DFT results

Task: estimate the r2SCAN+SOC result for Re on the Ta site in TaMoN in No. 129 (1 in every 8 substituted).
Answer: density of states N(E) averaged over approximately EF ± 0.4 eV 0.319 states/eV per atom